Task: estimate the DFT-PBEsol result for WTa4C5 (space group R3m).
Answer: density of states N(E) averaged over approximately E_F ± 0.2 eV 0.446 states/eV per atom

Task: estimate the TASK result for BaMnOsO6 (space group P312).
Answer: maximum atom-resolved spin moment 3.085 Bohr magnetons

Q: What does r2SCAN+D3(BJ) give for TiPt4Te10 (space group C2/m, #12) (under 3 GPa pressure)?
A: The calculated energy band gap is 0.00 eV.

Q: What does DFT-PBEsol give for HgAlGaSe2Te2 (space group C2, #5)?
A: The calculated energy band gap is 0.97 eV.

Q: What does r2SCAN+D3(BJ) give for C6H10Cl4N4Pd (space group P-1, #2)?
A: The ΔE_f is -0.28 eV atom⁻¹.

Task: estimate the MACE-MPA-0 (machine-learned potential) result for LiCd2GaSe4 (space group I-4, #82) (remark: without LO-TO splitting).
Answer: highest phonon wavenumber at q = 0 (without LO–TO splitting) 327 cm⁻¹

Q: What does hybrid DFT (HSE06) give for Pt2Al3 (space group P-3m1, #164) (-1.2% strain applied along the [0001] axis)?
A: The calculated energy band gap is 0.00 eV.

Experimentally, Kr (solid) has a band gap of 11.6 eV (between occupied and unoccupied single-particle bands).
Q: What does DFT (LDA) give for Kr (space group P63/mmc)?
A: The calculated energy band gap is 6.85 eV.

When CsTaCl6 (phase not stated) is measured, the formation enthalpy is -1410 kJ/mol (single crystal, 298 K).
Q: What does DFT (r2SCAN) give for CsTaCl6 (space group F-43m, #216)?
A: The ΔE_f is -1.85 eV atom⁻¹.

Q: What does HSEsol+SOC give for Ba2Si3O8 (space group P21)?
A: The calculated energy band gap is 6.18 eV.

Q: What does rev-vdW-DF2 give for Mo4Te7Se (space group Cm, #8) (-3.6% equibiaxial strain in (100))?
A: The volume is 23.5 Å³/atom.

Task: estimate the BEEF-vdW result for HfTiNi2Cu2In2 (space group I-4).
Answer: density of states N(E) averaged over approximately E_F ± 0.4 eV 0.619 states/eV per atom

Q: What does SevenNet-l3i5 (machine-learned potential) give for La5As4Sb (space group R-3m, #166)?
A: The volume is 30.7 Å³/atom.

Q: What does vdW-DF-C09 give for C18H14N2S4 (space group P21/c, #14) (-1% equibiaxial strain in (100)) (remark: doubtful)?
A: The effective mass of electrons is 2.89 m0.

Q: What does DFT (r2SCAN) give for Mg2Cd6S5Se3 (space group P3m1, #156) (using the Mg2Zn6S5Se3 cell parameters)?
A: The calculated energy band gap is 1.63 eV.

Task: estimate the DFT-PBEsol result for K2PdHg2Cl8 (space group C2/m, #12) (+3% equibiaxial strain in (100)) (remark: doubtful).
Answer: effective mass of electrons 1.41 m0

Q: What does optB88-vdW give for CaCuFeGe2 (space group I-4m2, #119) ((001) in-plane biaxial strain of +2.4%, no out-of-plane cell relaxation) (remark: not the ground state)?
A: The total magnetic moment per atom is 0.42 μB per atom.

Q: What does DFT (r2SCAN) give for Cs4RbKAs2 (space group P-6m2)?
A: The volume is 45.6 Å³/atom.

Q: What does DFT (r2SCAN) give for Zr2PdCu (space group P4/mmm, #123) (+2% strain applied along the [110] axis)?
A: The mean ε_trans is -0.799 %.

Q: What does OFR2 give for Au6In (space group R-3, #148) (under 5 GPa pressure)?
A: The density of states N(E) averaged over approximately E_F ± 0.2 eV is 0.319 states/eV per atom.

Q: What does DFT-PBEsol give for Ni2GeSi (space group P21/m, #11) (-2% equibiaxial strain in (001))?
A: The volume is 12.2 Å³/atom.

Q: What does DFT (r2SCAN) give for YAg2Ga2 (space group I4/mmm, #139) (using the YAg2Al2 cell parameters)?
A: The density of states N(E) averaged over approximately E_F ± 0.2 eV is 0.444 states/eV per atom.

Q: What does hybrid DFT (HSE06) give for SrPtF6 (space group Fm-3m, #225) (+3% equibiaxial strain in (001))?
A: The calculated energy band gap is 4.79 eV.

Measurements on ZrSiO4 (phase not stated) at ambient pressure find a refractive index of 1.96 (mean index).
Task: estimate the hybrid DFT (HSE06) result for reidite (ZrSiO4) (space group I41/a, #88) (under 8 GPa pressure).
Answer: strong optical absorption onset E_onset at 10 μm⁻¹ 6.385 eV, reflectivity at 589 nm 10.27 %, n at 589 nm 1.944, imaginary part of the refractive index at 589 nm 0.000, n at 193 nm 2.433 and imaginary part of the refractive index at 193 nm 0.174